First-principles data

Task: estimate the HSE result for SrCd6Zn2Ag2 (Amm2).
Answer: electronic DOS in a window of about ±0.4 eV centered on the Fermi energy 0.347 states/eV per atom